formula; method; remark; log₁₀ of the second-order rate constant (cm³ molecule⁻¹ s⁻¹) in the infinite-pressure limit at 100 °C; log₁₀ of the second-order rate constant (cm³ molecule⁻¹ s⁻¹) in the infinite-pressure limit at 200 °C; log₁₀ of the second-order rate constant (cm³ molecule⁻¹ s⁻¹) in the infinite-pressure limit at 300 °C; log₁₀ of the second-order rate constant (cm³ molecule⁻¹ s⁻¹) in the infinite-pressure limit at 400 °C
gas-phase addition of Si2H6 to Nb((CH3)3CN)(N(CH3)2)3 to give Nb(SiH3NC(CH3)3)(N(CH3)2)3(SiH3) (with Si2H6 as the second reactant); transition-state theory with Eckart tunneling on PBE0-D3(BJ)//ωB97X-D3(BJ); "not checked against measurements; may be far slower at low pressure"; -26.8; -24.5; -23.0; -21.9